DFT results

[DFT (r2SCAN)] Co3MnS4 (space group P-43m): average cobalt spin moment with its induced spin polarisation included = 2.52 μ_B, average manganese spin moment with its induced spin polarisation included = 3.56 μ_B
[DFT (r2SCAN)] IrPtMgO6 (space group P-31c, No. 163): average iridium spin moment with its induced spin polarisation included = 2.86 μ_B